First-principles data

DFT (PBE) run on AuIn2Sb2 (P-3m1, no. 164), at 2 GPa (remark: doubtful) finished: smallest first-neighbour distance of gold = 2.843 angstrom, first-shell Au bond distance (max.) = 2.862 angstrom
DFT (PBEsol) run on Lu (P63/mmc, no. 194), at 2 GPa finished: unit-cell parameter a = 3.407 angstrom, lattice constant c = 5.294 angstrom, crystallographic density Dx = 10.92 g cm⁻³, average nearest-neighbor distance = 3.298 angstrom, smallest first-neighbour distance of lutetium = 3.298 angstrom, first-shell Lu bond distance (max.) = 3.407 angstrom [measured: Lu (P63/mmc) at ambient pressure: a = 3.5, c = 5.5 Å (293 K); Lu (α, hcp, P63/mmc) at ambient pressure: density 9.84 g/cm³ (293 K)]